Calculated properties

- HfCp2Me2 adsorbed on bare α-MoO3(010), molecular adsorption, coverage 0.77 nm⁻²: RPBE-D3//r²SCAN+rVV10 (remark: not checked against measurements; partly dissociated, with a bond stretched by over 18%; the gap nearly closes, so it's sensitive to the cell and method; at best metastable, as a reacted form is lower in r2SCAN+rVV10) E_slab+ads − E_slab − E_ads,free -0.94 eV
- aqueous cleavage of the Si-Ge bond of Si(OSiH3)2(GeH3)-GeH3 (a cluster model of SiGe under its native oxide) by F⁻, explicit solvation by 3 further H2O, 1 mol dm⁻³ etchant, by an associative mechanism: ωB97M-V/SMD//B3LYP-D4 (remark: this method missed its lab check) electronic energy of the third intermediate relative to the separated reactants (with the bond broken and a new group on the center) -46.2 kJ/mol, relative electronic energy of the H-transfer transition state TS4 (separated reactants as zero) -35.1 kJ mol⁻¹, relative electronic energy of the product complex (separated reactants set to zero) -147.4 kJ mol⁻¹
- reaction Ir(EtCp)(cod)* → Ir(EtCp)* + cod* on Ir(111), cod: 1,5-cyclooctadiene: r²SCAN+rVV10//rev-vdW-DF2 (remark: the same calculation in rev-vdW-DF2 missed its lab check; DFT didn't follow the whole path) activation energy from the adsorbed reactant 1.60 eV, ETS relative to the gas-phase reactant -0.06 eV
- formation of PtH(SiH3)(PF3)3 from Pt(PF3)3 and SiH4 by gas-phase oxidative addition: PBE0-D3(BJ) on a saddle from the learned potential OrbMol-v2 (remark: not checked against measurements; DFT didn't confirm this saddle) TS electronic energy relative to the isolated reactants (singlet surface, step 2 of 2) -30.4 kJ mol⁻¹
- Li2AgIn in F-43m, No. 216: RPBE (remark: not checked against measurements) areal ballistic conductance for transport normal to the (001) plane 0.733 ×10¹⁵ S/m², areal ballistic conductance for transport normal to the (110) plane 0.712 ×10¹⁵ S/m², areal ballistic conductance for transport normal to the (111) plane 0.734 ×10¹⁵ S/m², direction-averaged specific Sharvin conductance 0.726 ×10¹⁵ S/m²
- added hydrogen atom in amorphous TiSi, in one cell, at the highest saddle of the easiest endless path, with nearby atoms Si 1.71, Ti 1.73, Ti 1.74 Å away, without zero-point energy: PBEsol on rescaled r²SCAN geometries (remark: not checked against measurements; for H in metallic glasses such barriers are mostly above the measured ones; a learned potential made the glass) permeation activation energy (per atom, referenced to gas-phase H2) 0.45 eV, Ea,diff 1.10 eV
- 3R-MoS2 in R3m, interstitial N: r²SCAN+rVV10 with HSE06 band edges (remark: a lower state may be missing; a charge may not be stable) charge-state transition level (+1/0) referenced to the VBM 0.02 eV, charge-state transition level (+1/0) under the CBM 1.41 eV
- CH3NH* → CH3N* + H* on N/Ti-terminated TiN(100): RPBE//rev-vdW-DF2 activation energy from the adsorbed reactant 1.43 eV